Simulation summary

reaction Cu(hfac)(vtms)(g) + 1/2 CH3CH(CH3)OH(g) → Cu(s) + Hhfac(g) + vtms(g) + 1/2 CH3C(CH3)O(g), Hhfac: hexafluoroacetylacetone (enol), hfac: hexafluoroacetylacetonate, vtms: vinyltrimethylsilane, SiC5H12 by ωB97M-V with measured sublimation enthalpies (remark: this method missed its lab check) => reaction enthalpy at 298 K 0.29 eV
the reaction WOCl4(g) + 1/2 (CH3)2NNH2(g) → W(s) + CO(g) + 1/2 N2(g) + 4 HCl(g) by ωB97M-V with measured sublimation enthalpies (remark: this method missed its lab check) => reaction enthalpy at 298 K 1.21 eV
the reaction Ru(hfac)2(CO)2(g) + 17 H2(g) → Ru(s) + 6 CO(g) + 6 CH4(g) + 12 HF(g), hfac: hexafluoroacetylacetonate by ωB97M(2) with measured sublimation enthalpies (remark: the same calculation in ωB97M-V missed its lab check) => reaction enthalpy at 298 K -8.40 eV